Calculated properties

According to DFT (r2SCAN), K$_2$LiFeH$_6$ [P-3m1, trigonal] has a magnetic moment per atom of 0.00 μB/atom.

According to r2SCAN+rVV10, Y$_5$Sb$_4$ [P6$_3$/mcm, hexagonal] has an enthalpy of formation of -1.16 eV/atom.

At the DFT (r2SCAN) level, Hf$_2$AgZn$_3$ [Fmmm, orthorhombic] shows a per-atom electron population of the occupied Hf(5d) states of 3.5, a band center ε_5d − E$_F$ of occupied Hf states of -2.09 eV, a per-atom electron population of the occupied Ag(4d) states of 9.7, a band center ε_4d − E$_F$ of occupied Ag states of -5.53 eV, a per-atom electron population of the occupied Zn(3d) states of 9.9 and a band center ε_3d − E$_F$ of occupied Zn states of -7.39 eV.

According to r2SCAN+rVV10, Mg$_2$PoSe [I-42d, tetragonal] has an average electron effective mass of 0.16 m0.

At the r2SCAN+rVV10 level, Cs$_2$BaZnBi$_2$ [Pmc2$_1$, orthorhombic] shows a per-atom electron population of the occupied Bi(6s) states of 1.8, a band center ε_6s − E$_F$ of occupied Bi states of -10.29 eV, a per-atom electron population of the occupied Bi(6p) states of 4.7 and a band center ε_6p − E$_F$ of occupied Bi states of -1.53 eV.

According to DFT (r2SCAN), Cs5I3Br2 [C2/m] has a band gap E$_g$ neglecting spin-orbit coupling (r2SCAN) of 4.52 eV.

According to DFT (r2SCAN), Mg$_2$Ag$_8$Zn [Imm2, orthorhombic] has a minimum magnesium–silver bond distance d$_{min}$ of 2.72 Å, a minimum silver–zinc bond distance d$_{min}$ of 2.75 Å and an Ag–Ag nearest-neighbor distance of 2.78 Å.

At the hybrid DFT (HSE06) level, C$_{10}$H$_{18}$N$_2$NiO$_8$ [P2$_1$/c, monoclinic] shows a computed E$_{gap}$ of 4.41 eV.

According to DFT (r2SCAN), BaMgIn$_6$ [P4/mmm, tetragonal] has a bandwidth of hyperbolic dispersion of 0.00 eV and a mean imaginary dielectric constant ε₂ due to interband transitions at wavelengths of 800 to 2500 nm of 39.

At the DFT (r2SCAN) level, Sr2RhAuIn4 [Amm2] shows an absorptive part of the interband relative permittivity at 0.5 eV of 62, an absorptive part of the interband relative permittivity at 0.75 eV of 36, an absorptive part of the interband relative permittivity at 1 eV of 27, an absorptive part of the interband relative permittivity at 1.25 eV of 26, an absorptive part of the interband relative permittivity at 1.5 eV of 17 and an absorptive part of the interband relative permittivity at 2 eV of 16.

At the DFT (r2SCAN) level, BaYCuS3 [P21/m] shows a Pugh's ductility index (B/G) of 1.75, a P-wave velocity V$_P$ of 4.79 km s⁻¹, a transverse speed of sound of 2.73 km s⁻¹, an average sound velocity of 3.04 km s⁻¹, a characteristic Debye temperature Θ of 312 K and a minimal lattice thermal conductivity (k$_{min}$) of 0.68 W/(m K).

According to DFT (r2SCAN), Sc$_2$Rh$_2$GaAl$_3$ [Cm, monoclinic] has a Bader volume averaged over Sc sites of 11.5 Å^3, a Bader volume averaged over Rh sites of 29.6 Å^3, a Bader volume averaged over Ga sites of 18.8 Å^3 and a Bader volume averaged over Al sites of 11.3 Å^3.